Computed values

compound & space group & method & remark & result \\
\hline
rhombohedral La$_2$Rh$_3$As & R-3m & r²SCAN & - & ρλ product along the least favorable axis 19.3 ×10⁻¹⁶ Ω m² \\
orthorhombic LaPt$_5$Ga$_2$ & Immm & r²SCAN & - & electron occupation of the 4s subshell per gallium atom 1.2; mean energy of the filled gallium 4s states measured from the Fermi level -7.33 eV; electron occupation of the 4p subshell per gallium atom 2.2; mean energy of the filled gallium 4p states measured from the Fermi level -4.14 eV \\
Ag2CuTe2S6 & C2/m & r²SCAN & - & mean atomic volume 21.5 Å³/atom \\
hexagonal Zr$_5$MnSb$_3$ & P-62m & r²SCAN & - & orbital-resolved DOS at E$_F$ for Zr 4d (eV⁻¹ per Zr atom) 0.71; orbital-resolved DOS at E$_F$ for Mn 3d (eV⁻¹ per Mn atom) 0.94; orbital-resolved DOS at E$_F$ for Sb 5s (eV⁻¹ per Sb atom) 0.009; orbital-resolved DOS at E$_F$ for Sb 5p (eV⁻¹ per Sb atom) 0.069 \\
triclinic NaAuH$_3$ & P-1 & r²SCAN+rVV10 & - & effective hole mass along a direction 30° from the a axis 0.28 m_0; hole mass along an axis tilted 11° from [11−1] 0.90 m_0; hole mass along an axis tilted 14° from [011] 9.6 m_0 \\
monoclinic ordered HfSe$_{1.5}$S$_{1.5}$ & Pm & r²SCAN+rVV10 & - & shear modulus μ 23.1 GPa; Young's modulus 58.0 GPa; ν 0.25; theoretical density 6.39 g/cc; bulk modulus of elasticity 34.5 GPa; universal anisotropy index (5G_V/G$_R$ + K$_V$/K$_R$ − 6) 3.1 \\
orthorhombic LiTl$_2$VO$_4$ & Cmc2$_1$ & r²SCAN shifted to the HSE06 gap & - & direct absorption edge (α = 1 μm⁻¹) 4.41 eV; computed E$_{onset}$ − E$_g$ 0.18 eV; direct absorption edge (α = 10 μm⁻¹) 4.45 eV; optical absorption coefficient for vertical transitions at a wavelength of 589 nm 0.00 per μm; ideal solar cell efficiency η (thickness L = 0.5 μm, direct absorption) 0.0 % \\
BaMnTeO6 & P312 & r²SCAN+U & - & magnitude of the spin contribution to the manganese magnetic moment in the presence of SOC 2.63 μB \\
tetragonal InSn$_2$Bi & I4/mmm & r²SCAN+rVV10 & - & incompressibility 52 GPa \\
monoclinic C$_{12}$H$_{24}$Br$_2$CaN$_6$O$_7$ & C2 & r²SCAN+rVV10 shifted to the HSE06 gap & - & n(0) 1.65; ε$_∞$ 2.72; n(589 nm) 1.67; double refraction at long wavelengths 0.126; birefringence Δn at 589 nm 0.134; Abbe number 42 \\
orthorhombic ordered Sr$_{0.5}$Ca$_{0.5}$Ag$_3$ & Pmm2 & r²SCAN & metallic, and in good metals electrons carry most of the heat & ratio of bulk to shear moduli (K/G) 2.52; speed of sound (longitudinal) 2.94 km s⁻¹; shear wave velocity 1.50 km s⁻¹; average elastic wave velocity v$_m$ 1.68 km s⁻¹; Debye temperature 176 K; κ$_{ph}$,min 0.41 W/m-K \\
orthorhombic Cs$_2$Ag$_2$PaTe$_4$ & C222 & r²SCAN+rVV10 & - & magnitude of the spin contribution to the protactinium magnetic moment in the presence of SOC 0.80 μB \\
monoclinic BaPb(CO$_3$)$_2$ & C2/c & r²SCAN & - & electric field gradient (EFG) V$_{zz}$ at barium nuclei -3.87 ×10²¹ V/m²; electric field gradient asymmetry η at the barium nucleus 0.45; unsigned quadrupole coupling constant (QCC) of Ba 22.1 MHz; highest Ba NQR frequency 11.4 MHz; electric field gradient (EFG) V$_{zz}$ at lead nuclei 4.22 ×10²¹ V/m²; electric field gradient asymmetry η at the lead nucleus 0.32 \\
tetragonal Ba$_2$Ag$_4$GeBi$_3$ & P-4m2 & r²SCAN+rVV10 & - & ρλ product along the least favorable axis 47.0 ×10⁻¹⁶ Ω m² \\
orthorhombic Ti$_2$Zn$_3$In$_3$ & Pmmm & r²SCAN & - & electric field gradient (EFG) V$_{zz}$ at titanium nuclei -0.19 ×10²¹ V/m²; electric field gradient asymmetry η at the titanium nucleus 0.76; unsigned quadrupole coupling constant (QCC) of Ti 1.11 MHz; highest Ti NQR frequency 0.224 MHz \\
hexagonal BaThN$_2$ & P6$_3$/mmc & HSE06 & - & computed bandgap 1.24 eV \\
Rb₂NaNiCl₆ & P3̄m1, #164 & r²SCAN+U+rVV10 & - & minimum Ni–Cl interatomic distance 2.36 Å; minimum Na–Cl interatomic distance 2.67 Å; minimum Rb–Cl interatomic distance 3.40 Å \\
orthorhombic K$_3$AsS$_4$ & Pnma & r²SCAN+rVV10 & - & centroid of the occupied S 3p PDOS (E$_{VBM}$ = 0) -1.46 eV \\
monoclinic CsCdIBr$_2$ & P2$_1$/m & r²SCAN+rVV10 & - & E$_{form}$ -1.33 eV/atom \\
FeIrSb₆ & C2/m, #12 & r²SCAN+rVV10 & - & mean Bader charge on iron atoms 0.06 e; mean Bader charge on iridium atoms -0.89 e; mean Bader charge on antimony atoms 0.14 e \\
tetragonal TlAcF$_4$ & I4$_1$/amd & r²SCAN & - & m$_h$ (∥ ab) 3.6 m_0; effective mass of holes in the c direction 19 m_0 \\
rhombohedral Rb$_3$U$_3$NpS$_8$ & R-3m & r²SCAN+rVV10 & - & electron occupation of the 4p subshell per rubidium atom 6.0; mean energy of the filled rubidium 4p states measured from the Fermi level -12.36 eV; electron occupation of the 6d subshell per uranium atom 2.1; electron occupation of the 5f subshell per uranium atom 3.0; mean energy of the filled uranium 5f states measured from the Fermi level -0.89 eV; electron occupation of the 6d subshell per neptunium atom 2.0 \\
trigonal Cs$_3$Cd$_2$MnBr$_9$ & P-3m1 & r²SCAN+U+rVV10 & - & average electron effective mass 0.24 m_0 \\
orthorhombic Ca$_6$Rh$_2$Au & Immm & r²SCAN & - & electronic density of states at the Fermi level N(E$_F$) 0.49 per eV per atom \\